| formula | space group | case | functional | result |
|---|---|---|---|---|
| ordered Hf0.5Ti0.5As0.5P0.5 | #186 | Te dopant on a P site, sublattice concentration 1/8 | DFT (PBEsol) | DOS within ~0.4 eV of E_F 0.358 states/eV per atom |
| LaYInGa | #99 | - | hybrid DFT (HSE06) | DOS within ~0.4 eV of E_F 0.447 states/eV per atom |
| Ti5Ni6Al | #71 | - | r2SCAN-L | DOS within ~0.4 eV of E_F 1.093 states/eV per atom |
| ordered Ba0.5Sr0.25Ca0.25 | #99 | Mg dopant on a Ba site (next to 8 Ba, 4 Ca and 2 Sr), sublattice concentration 1/16 | BEEF-vdW | DOS within ~0.4 eV of E_F 1.449 states/eV per atom |
| Y3O | #167 | F dopant on an O site, sublattice concentration 1/8 | DFT (PBEsol) | DOS within ~0.4 eV of E_F 1.067 states/eV per atom |
| TiRh7 | Fm-3m | neutral Rh-on-Ti antisite, 32-atom cell | DFT (r2SCAN) | DOS within ~0.4 eV of E_F 1.067 states/eV per atom |
| MgTiZn6 | #123 | neutral Mg-on-Ti antisite, supercell of 32 atoms | AM05 | DOS within ~0.4 eV of E_F 0.452 states/eV per atom |
| Pt3AgCu8 | C2/m | - | hybrid DFT (HSE06) | DOS within ~0.4 eV of E_F 0.241 states/eV per atom |
| Zr6PtGe2 | #157 | - | rev-vdW-DF2 | DOS within ~0.4 eV of E_F 0.983 states/eV per atom |
| Sr3Ga3Al2 | #11 | neutral vacant Ga site (9-fold site), supercell of 32 atoms | hybrid DFT (HSE06) | DOS within ~0.4 eV of E_F 0.307 states/eV per atom |
| TiNi6Ge | #123 | neutral Ge-on-Ti antisite, supercell of 32 atoms | hybrid DFT (HSE06) | DOS within ~0.4 eV of E_F 0.303 states/eV per atom |
| La2Au4GaGe3 | #115 | Tl dopant on a Ga site, sublattice concentration 1/4 | BEEF-vdW | DOS within ~0.4 eV of E_F 0.402 states/eV per atom |
| Hf5Sn3 | #193 | neutral Sn interstitial, supercell of 32 atoms | DFT (r2SCAN) | DOS within ~0.4 eV of E_F 0.475 states/eV per atom |
| CaGa3Al | #107 | Ge dopant on an Al site, sublattice concentration 1/9 | DFT (r2SCAN) | DOS within ~0.4 eV of E_F 0.224 states/eV per atom |
| Ta5NbN3 | #146 | neutral vacant Nb site, supercell of 36 atoms | DFT (r2SCAN) | DOS within ~0.4 eV of E_F 0.388 states/eV per atom |
| HfPtSe2Te2 | #164 | - | rVV10 | DOS within ~0.4 eV of E_F 0.236 states/eV per atom |
| Ca2Pt4ZnSi3 | #115 | neutral Ca-on-Zn antisite, supercell of 40 atoms | r2SCAN+SOC | DOS within ~0.4 eV of E_F 0.476 states/eV per atom |
| PtPd5Ag4 | #123 | neutral vacant Pt site, supercell of 40 atoms | DFT (PBEsol) | DOS within ~0.4 eV of E_F 0.774 states/eV per atom |
| Sc4Ag2ZnAl | R-3m | neutral Ag-on-Sc antisite (14-fold site), 32-atom cell | r2SCAN+SOC | DOS within ~0.4 eV of E_F 0.731 states/eV per atom |
| L12 TaRh3 | - | Bi dopant on a Ta site, sublattice concentration 1/8 | DFT (LDA) | DOS within ~0.4 eV of E_F 0.660 states/eV per atom |
| Ga12Al6O2N13As3 | P3 | far pair | hybrid DFT (HSE06) | DOS within ~0.4 eV of E_F 0.072 states/eV per atom |
| TaMnPt2 | P4/mmm | neutral Pt-on-Mn antisite, 32-atom cell | r2SCAN+rVV10 | DOS within ~0.4 eV of E_F 0.410 states/eV per atom; near-E_F spin polarization -43.02 %; M_tot per cell 12.88 Bohr magnetons; highest spin moment of any atom 3.140 Bohr magnetons |
| LaRh3Ga2 | P6/mmm | Hg substituting for Ga, 16.7% Hg | DFT (PBEsol) | DOS within ~0.4 eV of E_F 0.536 states/eV per atom |
| Mg14InSn | #123 | neutral vacant Mg site (site 3 of 5), supercell of 32 atoms | mBEEF | DOS within ~0.4 eV of E_F 0.403 states/eV per atom |